DFT results

[revPBE+D3(BJ)] wurtzite InN (space group P63mc), Ga substituting for In, 1 in 18: calculated gap between filled and empty levels = 0.000 eV
[PBEsol] MnFeNi₂ (space group I4̄m2, #119) (remark: not the ground state): lattice constant a = 3.471 Å, lattice constant c = 6.809 Å, density = 9.238 g/cm³, mean distance to the nearest neighbour = 2.431 Å, shortest distance between two atoms = 2.431 Å
[r2SCAN] HfSi₂, (001) surface slab, about 9 Å thick, with Ta for the outermost Hf: density of states within about 0.2 eV of the Fermi level = 0.309 states/eV per atom
[LDA] YIr₂Si₂(100) (space group I4/mmm, #139), 10.0 Å film: mean distance to the nearest neighbour = 2.475 Å, distance between the film's outermost nuclei = 8.430 Å, shortest distance between two atoms = 2.313 Å
[LDA] BaMg₁₄Ga (space group Amm2, #38), substitutional Cd on the Mg site (site 1 of 7), 1 in 28: substitution energy = -0.2 eV
[CHGNet 0.3.0 (machine-learned potential)] HfTaN2 (space group P-6m2), (11-20) surface, 9.0 Å film: surface energy = 1.1 J/m²
[r2SCAN] SnSi₂Ge₃ (space group P3m1, #156), substitutional In on the Sn site (site 1 of 2), 1 in 8: lattice constant a = 4.033 Å, lattice constant c = 20.16 Å, mean distance from the doped site to its 4 nearest neighbours = 2.567 Å, change in volume per atom = -0.156 %
[PBE] GaAlInP3 (space group P3m1), (11-20) surface, 9.9 Å film: ionization energy = 5.4 eV